Simulation summary

We ran HSE06 on r²SCAN+rVV10 geometries on a two-dimensional NbOBr₂ monolayer with the NbOI₂-type lattice (biaxial strain ε = -1%, zero polar displacement, lattice fixed to that of the polar phase) (remark: not checked against measurements) and found that its energy relative to the polar phase is 18.41 meV per 8-atom cell.

When monolayer TaOClI in the NbOI₂ structure with alternating Cl and I bridges and metal–metal dimers across the Cl bridges (zero polar displacement, clamped to the polar-phase cell) is calculated with r2SCAN meta-GGA (remark: not checked against measurements; it has no polar well), the energy relative to the polar phase is 0.0 meV per 8-atom cell.